Computed values

| compound | space group | system | theory | workfunction [eV] |
|---|---|---|---|---|
| YAu | Cmcm | (110) surface | r2SCAN+rVV10 | 3.90 |
| LaIrZnGeSb | P4/nmm | (112) surface | r2SCAN meta-GGA | 3.94 |
| RhV | Cmmm, orthorhombic | (110) surface | r2SCAN+rVV10 | 4.87 |
| CaHf3Pd2 | P4/mmm | (001) surface | r2SCAN meta-GGA | 1.94 |